| Crystal | System | Method | Remark | Core-level N 1s binding energy (from the vacuum level, calibrated to one measured line) [eV] | Core-level N 1s binding-energy shift (relative to the substrate's own line) [eV] | Initial-state part of the N 1s shift (relative to the substrate's own line) [eV] | Final-state (screening) part of the N 1s shift (relative to the substrate's own line) [eV] |
|---|---|---|---|---|---|---|---|
| β-Si3N4(0001) with 6.0 NH2 and 6.0 NH per nm² | surface N atom (bonded to 2 H and Si; accepting an H bond from N; level with the surface's top heavy atom; one of 9 alike) | r2SCAN ΔSCF on r2SCAN+rVV10 geometries | its lab check passed, but had no case like this | 402.16 | 1.74 | 0.74 | 1.00 |